Computed values

compound  symmetry  theory  elastic constant C33 [GPa]  elastic constant C44 [GPa]  elastic constant C66 [GPa]
chalcopyrite copper indium ditelluride  -  BLYP  49.5  24.2  24.7
triclinic cupric tungstate  P-1, triclinic  HSE06+D3  209  83.7  80.4